Calculated properties

amorphous InGaZnO4, Zn atom (bonded to 4 O; 3.48 Å from the defect) at interstitial H (charge -1; as H on metal; nearest metals Ga at 1.8 Å, In at 2.0 Å, Ga at 2.9 Å, In at 2.9 Å and In at 3.0 Å)
functional: HSE06 on r2SCAN geometries
remark: such values missed their lab check; a learned potential made the glass; usually not the lowest form at this charge
⁶⁷Zn NQCC (C_Q): -26.6 MHz